{"compound": "SiGe2N4", "space_group": "I-42d", "method": "DFT-r2SCAN", "remark": "doubtful: it includes the strain energy of another functional's geometry", "mixing energy relative to Si3N4 and Ge3N4 in the I-43d structure [meV per atom]": -4.108}
{"compound": "Si3Ge3N8", "space_group": "C2", "method": "revTPSS", "remark": "doubtful: it includes the strain energy of another functional's geometry", "mixing energy relative to Si3N4 and Ge3N4 in the I-43d structure [meV per atom]": 1.042}